{"compound": "α-cristobalite SiO2(101) with 4.9 single silanols per nm²", "system": "C atom (in C6H14O3V; bonded to 3 H and C; one of 4 alike) of the adsorbed product of the step O-H* + VO(OiPr)3 → O-VO(OiPr)2* + iPrOH, coverage 0.61 per nm²", "method": "PBEsol ΔSCF on r²SCAN+rVV10 geometries", "remark": "not checked against measurements; the product may have lower forms", "core-level C 1s binding-energy shift (relative to C bonded to 3 H and C in gaseous VO(OiPr)3) [eV]": 0.18}
{"compound": "process e⁻ + As(NH2)2 → As(NH2)⁻ + NH2 (DEA, gas phase)", "method": "ωB97M-V//ωB97X-D3(BJ)", "remark": "not checked against measurements", "thermochemical onset at 0 K [eV]": 2.13}
{"compound": "gas-phase reaction Ru(EtCp)2 + Si(NH2)4 → Ru(NHSi(NH2)3)(EtCp) + EtCpH", "system": "second reactant: a molecular model of an amino group; surface modeled: silicon nitride; EtCpH: 1-ethylcyclopentadiene", "method": "transition-state theory with Eckart tunneling on PBE0-D3(BJ)//ωB97X-D3(BJ)", "remark": "not checked against measurements; another of the model's groups binds in the highest saddle, which may lie too low", "base-10 logarithm of the limiting high-pressure rate constant k∞ in cm³ molecule⁻¹ s⁻¹ at 100 °C": -41.1, "base-10 logarithm of the limiting high-pressure rate constant k∞ in cm³ molecule⁻¹ s⁻¹ at 200 °C": -35.8, "base-10 logarithm of the limiting high-pressure rate constant k∞ in cm³ molecule⁻¹ s⁻¹ at 300 °C": -32.3, "base-10 logarithm of the limiting high-pressure rate constant k∞ in cm³ molecule⁻¹ s⁻¹ at 400 °C": -29.8}
{"compound": "bare m-HfO2(-111) surface", "system": "ordered monolayer of the alcohol C18H38O (R-OH → RO* + H*, R = octadecyl, H* on a surface anion), 2.29 molecules per nm², 1 per cell", "method": "r²SCAN+rVV10 on rev-vdW-DF2 geometries", "remark": "this kind of calculation missed its lab check; such changes were mostly too negative", "work function shift relative to the uncoated surface, from the vacuum potential step in the absence of band bending [eV]": -0.59}
{"compound": "crystalline silicon (Fd-3m) with 7.7×10²⁰ cm⁻³ of carbon impurities occupying 1.56% of the lattice sites", "system": "periodic array of neutral dopants, at the undoped r2SCAN lattice", "method": "DFT (r2SCAN)", "average relative lattice constant change expected on relaxing the supercell [%]": -0.622, "dopant-induced linear strain normalized to dopant density [Å³]": -8.02}
{"compound": "clean Cu(111)", "system": "one impact of a neutral 35 eV Ar atom, incident along the normal, on a line that passes 0.71 Å from Cu at the top and 1.90 Å from Cu at the top, slab at 0 K", "method": "r²SCAN molecular dynamics", "remark": "one trajectory, not a mean", "end-of-run kinetic energy of the non-escaping atoms at t = 178 fs [eV]": 9.86, "increase in potential energy at the end of the 178 fs run [eV]": 13.06, "accumulated damping loss E_damp to the surrounding solid at the last time step (t = 178 fs) [eV]": 6.06}
{"compound": "Ta-decorated Σ19 (116)/[1-10] STGB in BCC Mo", "system": "substituting for Mo, 3.27 solute atoms per nm²", "method": "LAK + Landauer transport", "remark": "the same calculation in r2SCAN missed its lab check on pure metals' clean boundaries; may not be converged", "change in specific resistance relative to the clean grain boundary [fΩ m²]": -0.135, "specific resistance (resistance × area) [fΩ m²]": 0.762, "1 − T̄ (T̄ = mean electron transmission probability) [%]": 47.7, "Landauer conductance per unit cross-sectional area [×10¹⁵ S/m²]": 0.6259}
{"compound": "Al3Li intermetallic", "space_group": "Pm-3m", "system": "N interstitial", "method": "r²SCAN + defect scattering theory", "remark": "not checked against measurements", "dρ_0/dc (c → 0) [μΩ cm per at.%]": 9.45}
{"compound": "interstitial boron just below the Ni/Si-terminated (111) surface of NiSi", "system": "axes b < a < c, 1.3 B atoms/nm², most stable site up to 2.15 Å deep", "method": "r²SCAN+rVV10 on rescaled rev-vdW-DF2 geometries", "remark": "the same calculation in rev-vdW-DF2 missed its lab check on pure metals", "energy of absorption per B atom from BH3 gas with release of 3/2 H2 gas (negative if exothermic) [eV]": -0.06, "E − E(B on surface) [eV]": 1.03}
{"compound": "(OH + H)/Si(100)-(2×1) (one pair per dimer, all OH on one side of the row)", "system": "Al atom (in AlCl; bonded to Cl, and to 2 O of the surface) of the adsorbed product of the step O-H* + O-AlCl2* → (O)2AlCl* + HCl (earlier: AlCl3 monomer binds at O-H and loses Cl as HCl), coverage 0.85 per nm²", "method": "PBEsol ΔSCF on r²SCAN+rVV10 geometries", "remark": "not checked against measurements; the product may have lower forms", "Al 2p3/2 BE shift from Al with 3 bonded Cl neighbors in AlCl3 vapor [eV]": -2.79}
{"compound": "decomposition of adsorbed Al(CH3CH(CH3)O)I2 to surface-bound Al(CH3CH(CH3)O)I and one I adatom on the Al-terminated (110) surface of Al3Ti", "method": "rev-vdW-DF2", "remark": "this method puts whole depositions too far uphill", "surface reaction energy ΔE, each adsorbate in its own cell [eV]": 0.18}
{"compound": "gas-phase electron-impact dissociative ionization e + RuO2F2 → RuO2F⁺ + F + 2e", "method": "r²SCAN-D4//ωB97X-D3(BJ)", "remark": "not checked against measurements; the double hybrid and the other functionals disagree; a ground state's spin is unsure", "thermochemical onset at 0 K [eV]": 13.95}
{"compound": "InP (F-43m) with Mg on 6.25% of the In sites (1.2×10²¹ cm⁻³)", "system": "periodic array of neutral dopants, at the undoped r2SCAN+rVV10 lattice, no spin-orbit coupling", "method": "DFT (r2SCAN)", "remark": "not checked against measurements", "Fermi level penetration into the valence band (rigid bands of the pure host, same hole density) [eV]": 0.273, "rigid-band DOS at EF of the host at the same p-type carrier concentration [per eV per cm³]": 7.1e+21}
{"compound": "aluminum nitride AlN", "system": "vacancy–B complex (V_Al–B_Al), in its lowest form at each charge", "method": "hybrid DFT (HSE06)", "remark": "not checked against measurements", "lowest of the three principal elastic dipole components, charge -1, Fermi level pinned to the VBM (positive = lattice dilation) [eV]": -17.2, "middle of the three eigenvalues of the elastic dipole P, charge state q = -1, Fermi level pinned at the VBM, P > 0 for expansion [eV]": -5.4, "P1 in the -1 charge state for EF = Ev (elastic dipole principal values ordered P1 ≥ P2 ≥ P3, positive for dilatation of the crystal) [eV]": -0.8}
{"compound": "the gas-phase dissociative ionization e⁻ + GaH(NH2)2 → GaH(NH2) + NH2⁺ + 2 e⁻", "method": "B2GP-PLYP-D3(BJ)//ωB97X-D3(BJ)", "remark": "not checked against measurements", "thermochemical onset at 0 K [eV]": 14.96}
{"compound": "aqueous conversion of [Hg(OH)2(H2O)] (T-shaped, singlet) to [Hg(OH)2] (linear, singlet)", "system": "balanced by liquid water", "method": "PBE0-D3(BJ)/SMD//B3LYP-D4 with no outer waters", "remark": "not checked against measurements", "standard free energy change ΔG° at 25 °C [kJ mol⁻¹]": -10.5}
{"compound": "gas-phase dissociative ionization e⁻ + TiCpBr3 → TiCpBr2 + Br⁺ + 2 e⁻", "method": "r²SCAN-D4//ωB97X-D3(BJ)", "remark": "not checked against measurements", "thermochemical onset at 0 K [eV]": 15.03}
{"compound": "amorphous InGaZnO4 surface with OH at an areal density of 6.9 nm⁻²", "system": "Ti atom (bonded to 4 N, and to O of the surface) of intact adsorbed Ti(NMe2)4, coverage 0.86 per nm²", "method": "r²SCAN on r²SCAN+rVV10 geometries", "remark": "one small patch, and a learned potential made the glass; the surface is metastable, as it has a lower form", "ground-state q_Bader(Ti) [e]": 2.09, "Q_Bader of Ti (final state, incl. core-hole charge) [e]": 1.80, "adsorbate's uptake of Bader electrons in response to core ionisation (overstates the charge transfer)": 0.20}
{"compound": "the reaction Al(acac)* → Al* + acac* on Al/Ni-terminated NiAl(110)", "system": "acac: acetylacetonate", "method": "harmonic transition-state theory on RPBE//rev-vdW-DF2", "decadic logarithm of the forward rate coefficient in s⁻¹ at 200 °C": -9.6, "decadic logarithm of the forward rate coefficient in s⁻¹ at 300 °C": -5.6, "decadic logarithm of the forward rate coefficient in s⁻¹ at 400 °C": -2.8, "log10 of the reverse rate coefficient in s⁻¹ per surface site at 300 °C, for unit coverages of the reacting species": 10.0}
{"compound": "dissociation of adsorbed SiCl3 to adsorbed SiCl2 and Cl on Sc/Si-terminated ScSi(010) (unit cell with c < a < b)", "method": "optB88-vdW//rev-vdW-DF2", "remark": "not checked against measurements; the program warned about an electronic state", "surface reaction energy ΔE, each adsorbate in its own cell [eV]": -1.31}
{"compound": "hafnium zirconium oxide HfZrO4", "space_group": "Pc", "system": "H–vacancy complex (H_i–V_O), polar orthorhombic phase, Hf and Zr in alternate (001) planes, charge +1, at a 3-fold site of O, C1 symmetry, atom: the defect's H, with 2 Hf, 1 Zr and 2 O as neighbours", "method": "DFT (r2SCAN)", "remark": "the H fills the vacancy; the structure may be metastable in r2SCAN", "largest wavenumber from the one-atom partial Hessian (rest of the lattice frozen) [1/cm]": 1281, "second-highest vibrational wavenumber from the single-atom partial Hessian (all other atoms frozen) [1/cm]": 945, "single-atom vibrational frequency in the softest direction with all other atoms frozen [1/cm]": 778}
{"compound": "a-Si3N4 slab terminated by NH2 (4.3 nm⁻²) and NH (4.3 nm⁻²)", "system": "reaction N-H* + MoO2Cl2 → N-MoO2Cl* + HCl at a full inhibitor layer of 1,2,4-triazole (bound by triazole + NH2* → C2H2N3* + NH3; 3.4 per nm²), 1.16 nm² cell", "method": "optB88-vdW//r²SCAN+rVV10", "remark": "not checked against measurements; its edge-sharing tetrahedra may be unusually reactive; one patch of a glass that a learned potential made; other bonds change too; the slab has a lower form", "reaction energy with the products still adsorbed, referenced to the separated reactants [eV]": -0.17, "E(separated products) − E(separated reactants) [eV]": 0.65}
{"compound": "gas-phase dissociation BEtCl2 → BEtCl + Cl", "method": "r²SCAN-D4//ωB97X-D3(BJ)", "remark": "not checked against measurements", "bond dissociation energy D_0 [eV]": 5.09}
{"compound": "bare Ru(0001)", "system": "reaction HfCl4 → HfCl3* + Cl* at a full inhibitor layer of 1-hexyne (bound by BuCCH → C6H9* + ½ H2; 6.3 per nm²), less one molecule per cell,, 1.57 nm² cell, gas at 10 Pa", "method": "transition-state theory on rev-vdW-DF2//r²SCAN+rVV10", "remark": "not checked against measurements; from a constrained structure, not a true saddle; the top may be a constrained point on the way into the layer; with estimated vibrations", "Arrhenius parameter Ea for the rate constant from the adsorbed state at 250 °C [eV]": 1.34, "log k (base 10, k in s⁻¹) for the surface reaction from the adsorbed state at 250 °C": -1.0, "base-10 logarithm of the reverse rate coefficient in s⁻¹ at 250 °C": 12.8, "log10 of the site-normalized forward reaction rate in s⁻¹ at 250 °C, treating the reaction as irreversible": -11.3}
{"compound": "gallium nitride GaN", "system": "H–vacancy complex (H_i–V_N), charge +1, spin 1/2, about Cs symmetry, nucleus: N with 4 Ga at 1.92 to 1.95 Å, 1.92 Å from the atom with the most spin, mean of 4 alike", "method": "hybrid DFT (HSE06)", "remark": "this charge is never the stable one", "¹⁴N Fermi contact hyperfine constant [MHz]": 19.4, "¹⁴N dipolar HFCC A_dip (A∥ = A_iso + 2A_dip) [MHz]": 2.64, "CQ(¹⁴N) [MHz]": 0.33, "EFG asymmetry parameter η": 0.73, "spin-up minus spin-down electron count in the atom's Voronoi cell [electrons]": 0.056, "site-projected net spin of s character (PAW sphere) [electrons]": 0.007}
{"compound": "lone Cu adatom on the W-alloyed Ta(110) surface, with W in 25% of top-layer sites", "method": "r²SCAN+rVV10", "remark": "the added element's arrangement is assumed", "shortest adatom–W bond length at the global-minimum site [Å]": 2.50, "adsorption height at the most stable site, measured from the clean surface's topmost atom [Å]": 1.82, "Bader charge at the lowest-energy site [e]": -0.40, "Hirshfeld spin moment (absolute value) of the adsorbed atom at its global-minimum adsorption site [μB]": 0.00}
{"compound": "phenol adsorbed on bare W(110)", "system": "coverage 0.88 per nm², intact", "method": "rev-vdW-DF2", "remark": "the same calculation in r2SCAN+rVV10 missed its lab check", "E_ads (negative for stable adsorption) [eV]": -2.71}
{"compound": "CH3O* → CH3* + O* on the N-terminated ε-TaN(10-11) surface", "method": "rev-vdW-DF2", "remark": "not checked against measurements", "surface reaction energy ΔE, each adsorbate in its own cell [eV]": -1.42}
{"compound": "the gas-phase oxidative addition MoI4 + NH3 → MoH(NH2)I4", "method": "ωB97M-V//ωB97X-D3(BJ)", "singlet-path transmission coefficient κ (Eckart tunneling, highest TS, 100 °C)": 2.7, "singlet-path transmission coefficient κ (Eckart tunneling, highest TS, 200 °C)": 1.8, "singlet-path transmission coefficient κ (Eckart tunneling, highest TS, 300 °C)": 1.5, "singlet-path transmission coefficient κ (Eckart tunneling, highest TS, 400 °C)": 1.3}
{"compound": "gaseous tris(N,N'-diisopropylformamidinato)yttrium (Y(iPr-fmd)3)", "system": "C atom (bonded to H, 2 N and Y; one of 3 alike), isolated molecule", "method": "RPBE ΔSCF on r²SCAN+rVV10 geometries", "remark": "its lab check passed, but lacked some of these elements", "C 1s ionization potential (IP, relative to vacuum, aligned to one experimental line) [eV]": 291.18, "C 1s BE shift from C with 4 bonded H neighbors in CH4 vapor [eV]": 0.34}
{"compound": "bare TiN(100)", "system": "C atom (bonded to O and Co) of intact adsorbed CoCp(CO)2, coverage 0.86 per nm²", "method": "RPBE ΔSCF on r²SCAN+rVV10 geometries", "remark": "not checked against measurements; partly dissociated, with a bond stretched by over 18%", "shift in carbon 1s binding energy from that of carbon bonded to oxygen and cobalt in dicarbonyl(cyclopentadienyl)cobalt vapour, once the work function of the surface without the adsorbate is added [eV]": -4.00}
{"compound": "ZnO:Sr (16.7 cat%), layered hexagonal structure with the layers fixed flat", "system": "stress-free, one quasi-random Zn40Sr8O48 cell", "method": "DFT (r2SCAN)", "remark": "not checked against measurements", "total energy difference with respect to the wurtzite phase [meV per formula unit]": 136.3}